formula, system, theory, remark, quadrupole coupling C_Q of ¹⁷O [MHz]
am-InGaZnO4, "O atom (bonded to 2 In and 2 Zn; 2.74 Å from the defect) at an O vacancy (charge 0; the missing O was bonded to 1 In and 2 Ga; nearest metals Ga at 1.6 Å, Ga at 1.8 Å, In at 2.3 Å, Zn at 2.9 Å and Zn at 3.0 Å)", LAK on r²SCAN geometries, such values missed their lab check; a learned potential made the glass, -2.61